Calculated properties

monoclinic LiNdSeTe5 (space group P2_1/m) by vdW-DF3-opt2 -> volumetric mass density 6.16 g/cm^3, energy relative to competing phases 66 meV per atom, Fermi-level density of states 0.31 per eV per atom
CuSi2N3 (space group Cmc21) by DFT (r2SCAN) -> formation enthalpy -0.9 eV atom⁻¹